Ag migration by the interstitial mechanism in TiO2 (anatase, charge +1) was studied in RPA+ on HSE06's orbitals (remark: this method missed its lab check), where its three-dimensional diffusion barrier equals 0.88 eV.
Within HSE06 on a learned potential's paths, S migration by the interstitial mechanism in Ba2ZrS4 (I4/mmm) (path: the easiest) is found to have a migration energy of 0.56 eV.